Computed values

Li5 Mn1 Pt6 (Immm), at the lattice parameters of Mg5MnPt6 by DFT (PBEsol) -> density of states within about 0.4 eV of the Fermi energy 0.558 states/eV per atom, spin polarisation of the electronic states near the Fermi level 23.57 %, maximum site-projected spin moment 3.516 μB
Mn3 Pd11 (C2/m), at the lattice parameters of Mn3Au11 by DFT (PBEsol) -> density of states within about 0.4 eV of the Fermi energy 1.115 states/eV per atom, spin polarisation of the electronic states near the Fermi level 8.28 %, maximum site-projected spin moment 4.072 μB
C8 Si5 Sn3 (P3m1), at the lattice parameters of Ge3Si5C8 by hybrid DFT (HSE06) -> density of states within about 0.4 eV of the Fermi energy 0.159 states/eV per atom
Al1 Au1 Sc1 (P-62c), -0.8% (10-10) biaxial strain by SG4 -> density of states within about 0.4 eV of the Fermi energy 0.437 states/eV per atom, average in-plane stress (tensile positive) -1.478 GPa
Fe8 Mg1 V3 (R3m) by DFT (r2SCAN) (remark: doubtful) -> density of states within about 0.4 eV of the Fermi energy 0.747 states/eV per atom, spin polarisation of the electronic states near the Fermi level -10.16 %, maximum site-projected spin moment 2.521 μB
Nb4WCr3N4 (Amm2), +1% uniaxial strain along [100], other dimensions held by hybrid DFT (HSE06) -> density of states within about 0.4 eV of the Fermi energy 0.275 states/eV per atom, strain energy Es 2.293 meV per atom, σ (uniaxial, tension positive) 6.194 GPa
C1 Ge1 Si2 (Cmm2), +3% uniaxial deformation along [001] by DFT (PBEsol) -> density of states within about 0.4 eV of the Fermi energy 0.084 states/eV per atom, strain energy Es 6.074 meV per atom, σ (uniaxial, tension positive) 4.578 GPa
Zr4NiPt3Ge4 (Pm) by DFT (PBEsol) (remark: doubtful: the average over energy may be far from the value at the Fermi level itself, and can even change the other way) -> density of states within about 0.4 eV of the Fermi energy 0.332 states/eV per atom
In2 S3 Sn3 Te3 (R3m), at the lattice parameters of In2Ge3S3Te3 by r²SCAN+rVV10 -> density of states within about 0.4 eV of the Fermi energy 0.283 states/eV per atom
Ta2IrNi8 (C2/m), +1.5% biaxial strain in the (001) plane, other dimensions held by DFT (PBEsol) -> density of states within about 0.4 eV of the Fermi energy 1.061 states/eV per atom, strain energy Es 9.307 meV per atom, average in-plane stress (tensile positive) 7.947 GPa
Ga1 Pd6 Zr1 (Amm2), ε_biax = +1.5% in the (001) plane, all other strains zero by hybrid DFT (HSE06) -> density of states within about 0.4 eV of the Fermi energy 0.216 states/eV per atom
L12 Ni3Ge (Pm-3m), at a pressure of 9 GPa by DFT (r2SCAN) -> density of states within about 0.4 eV of the Fermi energy 0.601 states/eV per atom